Calculated properties

PET-MAD-S 1.6 (machine-learned potential) gives TiO₂ in Pna2₁ a lowest zone-centre optic mode frequency (negative when imaginary) of 24.99 1/cm.

DFT (PBEsol) predicts that stannite Ag₂CdGeSe₄ in I4̄2m has an E_f of -0.26 eV per atom.

GAM predicts that ordered Mg₀.₂₅Zn₀.₇₅O in P4̄3m has an E_f of -1.53 eV per atom.

TM predicts that In₂Sb in P6₃/mmc has a mean atomic volume of 25.7 A^3/atom.

hybrid DFT (HSE06) gives Ba5Ca in P4/mmm a calculated band gap of 0.00 eV.

DFT (PBEsol) gives Sr4TeSI2 in P2/m an E_f of -1.65 eV per atom.

DFT (PBEsol) gives AlB3As2P2 in Fmm2 an empirically estimated Vickers hardness of 14.31 GPa, a polycrystalline longitudinal sound velocity of 8.090 km s⁻¹, a transverse elastic wave velocity in the polycrystal of 4.952 km s⁻¹ and a Debye temperature from elastic constants of 666.5 K.

DFT (r2SCAN) gives LaCoIrGe₂ in I4̄m2 a ρ(300 K) of 18.7 μΩ cm.